tetragonal LiNH$_{2}$ by r²SCAN (remark: signs depend on the cell's orientation) => piezoelectric modulus e$_{14}$ 0.11 C/m2, piezoelectric modulus e$_{15}$ -0.12 C/m2, piezoelectric modulus e$_{31}$ 0.01 C/m2, piezoelectric modulus e$_{36}$ -0.20 C/m2
LiUO3 (R3c) by r2SCAN+U and HSE06 (remark: signs depend on the cell's orientation) => piezoelectric modulus e$_{15}$ -0.23 C/m2, piezoelectric modulus e$_{22}$ -0.09 C/m2, piezoelectric modulus e$_{31}$ -2.88 C/m2, piezoelectric modulus e$_{33}$ -3.44 C/m2
tetragonal CaLaMo$_{2}$O$_{8}$ (I$\bar{4}$, no. 82) by r2SCAN+U and HSE06 (remark: signs depend on the cell's orientation) => piezoelectric modulus e$_{14}$ -0.16 C/m2, piezoelectric modulus e$_{15}$ -0.10 C/m2, piezoelectric modulus e$_{31}$ -0.32 C/m2, piezoelectric modulus e$_{36}$ 0.70 C/m2
orthorhombic Lu$_{3}$TaO$_{7}$ (C222$_{1}$, no. 20) by r²SCAN (remark: signs depend on the cell's orientation) => piezoelectric modulus e$_{14}$ -0.09 C/m2, piezoelectric modulus e$_{25}$ 0.01 C/m2, piezoelectric modulus e$_{36}$ -0.37 C/m2
triclinic hilgardite (Ca$_{2}$B$_{5}$O$_{9}$Cl·H$_{2}$O) (P1, no. 1) by r²SCAN (remark: signs depend on the cell's orientation) => piezoelectric modulus e$_{11}$ -0.22 C/m2, piezoelectric modulus e$_{12}$ 0.00 C/m2, piezoelectric modulus e$_{13}$ 0.07 C/m2, piezoelectric modulus e$_{14}$ 0.04 C/m2, piezoelectric modulus e$_{15}$ -0.07 C/m2, piezoelectric modulus e$_{16}$ -0.21 C/m2
ε-GaSe by r2SCAN+rVV10 and r2SCAN (remark: signs depend on the cell's orientation) => piezoelectric modulus e$_{22}$ 0.15 C/m2
AlPSe3S (P1) by r2SCAN+rVV10 and r2SCAN (remark: signs depend on the cell's orientation) => piezoelectric modulus e$_{21}$ -0.04 C/m2, piezoelectric modulus e$_{22}$ 0.02 C/m2, piezoelectric modulus e$_{23}$ -0.01 C/m2, piezoelectric modulus e$_{24}$ 0.03 C/m2, piezoelectric modulus e$_{25}$ -0.04 C/m2, piezoelectric modulus e$_{26}$ 0.01 C/m2
orthorhombic Ag$_{2}$GeO$_{3}$ (P2$_{1}$2$_{1}$2$_{1}$, no. 19) by r²SCAN (remark: signs depend on the cell's orientation) => piezoelectric modulus e$_{14}$ 0.01 C/m2, piezoelectric modulus e$_{25}$ -0.10 C/m2, piezoelectric modulus e$_{36}$ 0.24 C/m2
CaCu2SiS4 (I-42m) by r²SCAN (remark: signs depend on the cell's orientation) => piezoelectric modulus e$_{14}$ -0.32 C/m2, piezoelectric modulus e$_{36}$ -1.20 C/m2
BaAu2SiSeS3 (P1) by r2SCAN+rVV10 and r2SCAN (remark: signs depend on the cell's orientation) => piezoelectric modulus e$_{21}$ -0.04 C/m2, piezoelectric modulus e$_{22}$ 0.06 C/m2, piezoelectric modulus e$_{23}$ 0.03 C/m2, piezoelectric modulus e$_{24}$ 0.02 C/m2, piezoelectric modulus e$_{25}$ -0.07 C/m2, piezoelectric modulus e$_{26}$ 0.08 C/m2
tetragonal MgAl$_{2}$Se$_{4}$ (I$\bar{4}$2m, no. 121) by r2SCAN+rVV10 and r2SCAN (remark: signs depend on the cell's orientation) => piezoelectric modulus e$_{14}$ -0.17 C/m2, piezoelectric modulus e$_{36}$ -0.18 C/m2
monoclinic LaZnFeSnO$_{6}$ (Pc, no. 7) by r2SCAN+U and HSE06 (remark: signs depend on the cell's orientation) => piezoelectric modulus e$_{11}$ -0.29 C/m2, piezoelectric modulus e$_{12}$ 1.56 C/m2, piezoelectric modulus e$_{13}$ 0.05 C/m2, piezoelectric modulus e$_{15}$ -0.18 C/m2, piezoelectric modulus e$_{24}$ 0.01 C/m2, piezoelectric modulus e$_{26}$ 0.64 C/m2
Ag2Ga2Se3S (C2) by r²SCAN (remark: signs depend on the cell's orientation) => piezoelectric modulus e$_{14}$ -0.08 C/m2, piezoelectric modulus e$_{16}$ -0.15 C/m2, piezoelectric modulus e$_{21}$ -0.09 C/m2, piezoelectric modulus e$_{22}$ 0.07 C/m2, piezoelectric modulus e$_{23}$ 0.46 C/m2, piezoelectric modulus e$_{25}$ 0.14 C/m2
monoclinic MgHgSe$_{2}$ (Cm, no. 8) by r2SCAN+rVV10 and r2SCAN (remark: signs depend on the cell's orientation) => piezoelectric modulus e$_{11}$ -0.27 C/m2, piezoelectric modulus e$_{12}$ 0.18 C/m2, piezoelectric modulus e$_{13}$ 0.18 C/m2, piezoelectric modulus e$_{15}$ -0.14 C/m2, piezoelectric modulus e$_{24}$ 0.26 C/m2, piezoelectric modulus e$_{26}$ 0.14 C/m2
Ba2LuInSe5 (Cmc21) by r2SCAN+rVV10 and r2SCAN (remark: signs depend on the cell's orientation) => piezoelectric modulus e$_{15}$ 0.04 C/m2, piezoelectric modulus e$_{24}$ 0.11 C/m2, piezoelectric modulus e$_{31}$ 0.02 C/m2, piezoelectric modulus e$_{32}$ 0.27 C/m2, piezoelectric modulus e$_{33}$ 0.10 C/m2
triclinic SrSi$_{7}$P$_{10}$ (P1, no. 1) by r²SCAN (remark: signs depend on the cell's orientation) => piezoelectric modulus e$_{31}$ 0.11 C/m2, piezoelectric modulus e$_{32}$ 0.14 C/m2, piezoelectric modulus e$_{33}$ -0.36 C/m2, piezoelectric modulus e$_{34}$ -0.12 C/m2, piezoelectric modulus e$_{35}$ -0.04 C/m2, piezoelectric modulus e$_{36}$ -0.16 C/m2